Calculations on Co$_{3}$Ni$_{2}$Be$_{4}$P (R$\bar{3}$m, no. 166) with r2SCAN yield a heat of formation of -0.33 eV/atom.
Calculations on Sn2(BF4)F3 (Ccc2) with r2SCAN+rVV10 yield a heat of formation of -2.70 eV/atom.
Calculations on lutetium tantalate (LuTaO$_{4}$) (I4$_{1}$/amd, no. 141) with r2SCAN yield a heat of formation of -3.37 eV/atom.
Calculations on 3R-gallium(II) selenide with r2SCAN yield a heat of formation of -0.69 eV/atom. Experiment gives GaSe (phase not stated) a formation enthalpy of -38 kcal/mol (298 K).
With r2SCAN, we obtain for tetragonal bismuthyl chloride a heat of formation of -1.42 eV/atom. As measured, BiOCl (P4/nmm) has a formation enthalpy of -365.3 kJ/mol (E0_1 type, 298 K).
With r2SCAN+rVV10, we obtain for ReTcCl$_{8}$ (Pc, no. 7) a heat of formation of -0.94 eV/atom.
With r2SCAN, we obtain for Sr$_{3}$Ni (Pnma, no. 62) a heat of formation of 0.00 eV/atom.
With HSE06+D3, we obtain for SrBrCl (P3m1) a heat of formation of -2.54 eV/atom.
Calculations on CsBi$_{2}$F$_{7}$ (Cmmm, no. 65) with r2SCAN yield a heat of formation of -2.66 eV/atom.
With r2SCAN, we obtain for Na4CoO4 (Cmcm) a heat of formation of -1.44 eV/atom.
Calculations on CrTi2F9 (C2) with r2SCAN+U+rVV10 yield a heat of formation of -3.44 eV/atom.
Calculations on BaCo$_{2}$F$_{6}$ (Fm$\bar{3}$m, no. 225) with r2SCAN+U yield a heat of formation of -2.95 eV/atom.
With r2SCAN+rVV10, we obtain for Cs2TcI4Cl2 (I4/mmm) a heat of formation of -1.24 eV/atom.
With r2SCAN+rVV10, we obtain for Na$_{3}$GdCl$_{6}$ (P2$_{1}$/c, no. 14) a heat of formation of -2.34 eV/atom.
With r2SCAN+rVV10, we obtain for La2Pd2Pb (P4/mbm) a heat of formation of -0.90 eV/atom.
Calculations on Tl2SnTe2 (P-1) (no spin) with r2SCAN+rVV10 yield a heat of formation of -0.30 eV/atom.